- Si$_2$H$_6$ on the (101) surface of α-cristobalite SiO$_2$ carrying 4.9 Si–CH$_3$ groups per nm², adsorbed as the whole molecule, 0.61 per square nanometre: r2SCAN+rVV10 VL shift upon adsorption 0.05 eV
- sodium–thallium neutral-atom pair in isolation, ΔE = E$_{pair}$ − ΣE_atom, lowest electronic state identified: scalar-relativistic LDA (remark: not checked against measurements; lacks spin-orbit coupling, which matters here) interatomic potential energy U(r) at r = 2.6 Å -0.695 eV, interatomic potential energy U(r) at r = 2.8 Å -0.956 eV
- native-oxide model for ruthenium consisting of a disordered RuO$_2$ layer on Ru(0001) with 3.8 OH per square nanometre, tricarbonyl(trimethylenemethane)ruthenium adsorbed on a full inhibitor layer of bis(dimethylamino)dimethylsilane (bound by SiMe2(NMe2)2 + H* → SiC4H12N* + C2H7N; 1.9 per nm²), less one molecule per cell,, 1.57 nm² of surface per supercell: transition-state theory on r2SCAN+rVV10 (remark: not checked against measurements; one patch of a glass that a learned potential made; with estimated vibrations) Arrhenius E$_a$ for molecular desorption at 250 °C 0.81 eV, log10 of the prefactor of molecular desorption in s⁻¹ at 250 °C 17.6, log10 of the first-order rate constant for molecular desorption in s⁻¹ at 150 °C 7.9, log10 of the first-order rate constant for molecular desorption in s⁻¹ at 250 °C 9.7, log10 of the first-order rate constant for molecular desorption in s⁻¹ at 350 °C 11.0
- α-PbO$_2$-structured TiO$_2$ with 1 Al_Ti and 1 Ta_Ti substitutions in 8 formula units, most stable arrangement identified, cell fully relaxed at 0 GPa: PBEsol (remark: the same calculation in r2SCAN+rVV10 missed its lab check; these methods wrongly put other TiO2 phases below rutile; the α-PbO2-type cell's phonons weren't tested) total energy referenced to the rutile polymorph -23.5 meV per formula unit
- RP-type layered perovskite Ca$_4$Hf$_3$O$_{10}$, unstressed P21/c phase, ideal Ruddlesden-Popper setting with a ≤ b: PBEsol (remark: not checked against measurements; the Ruddlesden-Popper cell can't hold tilts that may lower it) ⟨B–X–B⟩ angle (B = octahedral cation, X = bridging anion) 146.3 deg, maximum lattice angle deviation from 90° 1.7 deg
- Lu2Ni3Si5 [Ibam], r2SCAN structure, axes c < a < b: LAK + Boltzmann transport with a constant mean free path (remark: the same calculation in r2SCAN missed its lab check) normal Hall coefficient at 295 K (low field along a, negative for n-type conduction) 7.34 ×10⁻¹⁰ m³/C, ordinary Hall coefficient for B ∥ b and ω$_{cτ}$ ≪ 1 at 295 K (R$_H$ < 0 for electrons) 7.99 ×10⁻¹⁰ m³/C, normal Hall coefficient at 295 K in a weak magnetic field parallel to c (negative for n-type conduction) 10.3 ×10⁻¹⁰ m³/C, 295 K ordinary Hall coeff. (low field, avg. over directions, − for electrons, + for holes) 8.53 ×10⁻¹⁰ m³/C
- hydroxylated β-Ga2O3(010), with 5.8 terminal OH and 5.8 bridging OH per nm², reaction (O)2GaEt* + H2O → (O)2Ga(OH)* + C2H6 (co-reactant's ligand exchange; following O-H* + GaEt3 → O-GaEt2* + C2H6 and then O-H* + O-GaEt2* → (O)2GaEt* + C2H6; the grafted Ga is bonded to two O and two OH of the surface), 1.37 nm² cell: ωB97M-V//r2SCAN+rVV10 (remark: r2SCAN+rVV10 missed its lab check on barriers; a higher saddle may lie on the way; the barrier may be largely the molecule's release from another site) activation energy from the adsorbed state 1.50 eV, transition state energy with respect to the isolated reactants 0.37 eV, reverse activation energy from the adsorbed products 1.20 eV
- NH$_2$/NH-terminated amorphous Si$_3$N$_4$ (4.3 NH$_2$/nm², 4.3 NH/nm²), reaction [C6H4N3]* + Mo(CO)6 → [C6H4N3]Mo(CO)5* + CO at a full inhibitor layer of benzotriazole (bound by benzotriazole + NH2* → C6H4N3* + NH3; 3.4 per nm²), less one molecule per cell,, 1.16 nm² of surface per supercell: rev-vdW-DF2//r2SCAN+rVV10 (remark: not checked against measurements; its edge-sharing tetrahedra may be unusually reactive; one patch of a glass that a learned potential made; the slab has a lower form) reaction energy from the separated reactants to the adsorbed products 0.54 eV